Q: What does r²SCAN+rVV10 with HSE06 band edges give for tantalum oxynitride (100) [P2$_1$/c]/iridium trifluoride (01-12) [R-3c]?
A: The VBO (TaON relative to IrF$_3$) is -0.82 eV and the CBO (TaON relative to IrF$_3$) is -0.97 eV.

Task: estimate the r²SCAN with HSE06 band edges result for europium on an indium phosphide (110) substrate (remark: this method failed a lab check: a barrier's change between two contacts on one III–V crystal; this method failed a lab check: a barrier's change between two nitrides or other such compounds on Si or Ge).
Answer: n-type Schottky barrier 0.31 eV and p-type Schottky barrier 1.03 eV

Q: What does r²SCAN+rVV10 give for CoPt(001) [P4/mmm] on a zinc phosphide (001) [P4$_2$/nmc] substrate?
A: The d$_{min}$ (film–substrate) is 2.28 Å and the interface dipole Δ is 2.26 eV.

Task: estimate the r²SCAN with HSE06 band edges result for Cr3Si on Si(001), with segregated Sn (remark: this method failed its lab check).
Answer: n-type Schottky barrier 0.52 eV and p-type Schottky barrier 0.60 eV

Task: estimate the r²SCAN+rVV10 result for TiIr$_3$(111) [Pm-3m] on a beryllium oxide (0001)A [P6$_3$mc] substrate.
Answer: d$_{min}$ (film–substrate) 1.94 Å and interface dipole Δ 0.14 eV

Task: estimate the r²SCAN+rVV10 result for I4/mmm MoSi2(001) on Fm-3m RbCl(100).
Answer: d$_{min}$ (film–substrate) 3.86 Å and interface dipole Δ 0.47 eV

Q: What does r²SCAN+rVV10 give for Au(111) on Li2O(111) (antifluorite structure) (remark: this method failed a lab check: a work of adhesion's change between two substrates)?
A: The W$_{sep}$ is 0.68 J m⁻², the effective work of adhesion min(W$_{sep}$, 2γ_metal) is 0.68 J m⁻² and the wetting angle is 116 °.

Task: estimate the r²SCAN+rVV10 result for C2/c Nb2O5(100) on monolayer WS2 (remark: it rests on a soft mode; an idealized interface; this method failed its lab check).
Answer: inverse interfacial capacitance density including ionic relaxation 8.5 m²/F and EOT increase with ions allowed to relax 2.9 Å

Q: What does r²SCAN+rVV10 with HSE06 band edges give for a film of hafnium carbide (100) [Fm-3m] on scandium nitride (100) [Fm-3m] (remark: this method failed a lab check: a barrier's change between two metals on one substrate)?
A: The n-type Schottky barrier is 0.13 eV and the p-type Schottky barrier is 0.80 eV.

Q: What does r²SCAN+rVV10 with HSE06 band edges give for neodymium oxyselenide (01-11) [P-3m1]/cadmium silicon arsenide (110) [I-42d] (remark: 4f levels left out)?
A: The VBO (Nd$_2$O$_2$Se relative to CdSiAs$_2$) is -0.88 eV and the CBO (Nd$_2$O$_2$Se relative to CdSiAs$_2$) is 0.65 eV.

Task: estimate the r2SCAN result for crystalline MoWN2 on amorphous Al2O3 with 4.5 O/nm² between them (remark: a learned potential made the glass).
Answer: vacuum WF of the gate electrode with the dielectric removed 5.716 eV

Task: estimate the r²SCAN+rVV10 with HSE06 band edges result for AlInP$_2$(112) [P-4m2] [zincblende (110)]/lutetium oxide (110) [Ia-3].
Answer: VBO (AlInP$_2$ relative to Lu$_2$O$_3$) 1.67 eV and CBO (AlInP$_2$ relative to Lu$_2$O$_3$) -1.86 eV

Q: What does r²SCAN+rVV10 give for scandium monosilicide (111) [Cmcm] on a 4H silicon carbide (11-20) substrate?
A: The d$_{min}$ (film–substrate) is 1.94 Å and the interface dipole Δ is -0.99 eV.

Q: What does r²SCAN+rVV10 with HSE06 band edges give for SrBi$_2$O$_4$(100) [C2/m]/titanium dioxide (101) [I4$_1$/amd]?
A: The VBO (SrBi$_2$O$_4$ relative to TiO$_2$) is 0.91 eV and the CBO (SrBi$_2$O$_4$ relative to TiO$_2$) is 0.85 eV.

Task: estimate the r²SCAN+rVV10 with HSE06 band edges result for a film of ditantalum silicide (101) [I4/mcm] on indium tantalate (010) [P2/c] (remark: this method failed a lab check: a barrier's change between two metals on one substrate).
Answer: n-type Schottky barrier 1.09 eV and p-type Schottky barrier 4.27 eV

Task: estimate the HSE06+SOC result for InSb/Cd0.625Mg0.375Te on Cd0.625Mg0.375Te(110) (remark: this method failed a lab check: barrier for electrons).
Answer: CBO (Cd$_{0.625}$Mg$_{0.375}$Te relative to InSb) 0.712 eV

Task: estimate the r²SCAN+rVV10 with HSE06 band edges result for Fm-3m LaMg3(100) on P21/c La2Si2O7(011) (remark: this method failed a lab check: a barrier's change between two metals on one substrate).
Answer: n-type Schottky barrier 2.54 eV and p-type Schottky barrier 4.41 eV

Q: What does r²SCAN+rVV10 with HSE06 band edges give for P63/mmc BN(0001) on R-3 Y6WO12(10-11)?
A: The VBO (BN relative to Y$_6$WO$_{12}$) is 1.80 eV and the CBO (BN relative to Y$_6$WO$_{12}$) is 2.90 eV.

Task: estimate the r²SCAN+rVV10 with HSE06 band edges result for a film of praseodymium(0001) [P6$_3$/mmc] on lanthanum oxide (0001) [P-3m1] (remark: this method failed a lab check: a barrier's change between two metals on one substrate; 4f levels left out).
Answer: n-type Schottky barrier 0.93 eV and p-type Schottky barrier 4.35 eV

Task: estimate the r²SCAN with HSE06 band edges result for Ca5Ge3 on Si(110).
Answer: n-type Schottky barrier 0.61 eV and p-type Schottky barrier 0.51 eV

Q: What does a dielectric-dependent hybrid+SOC give for the β-AlGa0.75In0.25O3/β-Ga1.75Al0.25O3 interface, coherently strained to (−201)-oriented β-Ga1.75Al0.25O3 (remark: this method failed a lab check: barrier for holes)?
A: The VBO (β-AlGa0.75In0.25O3 relative to β-Ga1.75Al0.25O3) is -0.021 eV.

Task: estimate the r²SCAN+rVV10 with HSE06 band edges result for potassium iodide (100) [Fm-3m]/Ge$_4$As$_2$Te$_7$(0001) [R-3m].
Answer: VBO (KI relative to Ge$_4$As$_2$Te$_7$) -1.64 eV and CBO (KI relative to Ge$_4$As$_2$Te$_7$) 2.91 eV

Q: What does r²SCAN+rVV10 give for Ti$_2$AlC(0001) [P6$_3$/mmc] on a Sr$_3$P$_4$(010) [Fdd2] substrate?
A: The d$_{min}$ (film–substrate) is 2.34 Å and the interface dipole Δ is 1.96 eV.

Q: What does r²SCAN+rVV10 give for bismuth vanadate (010) [Pbcn] on a lanthanum borate (101) [Pnma] substrate?
A: The W$_{sep}$ is 0.96 J m⁻², the d$_{min}$ (film–substrate) is 2.29 Å and the interface dipole Δ is 1.21 eV.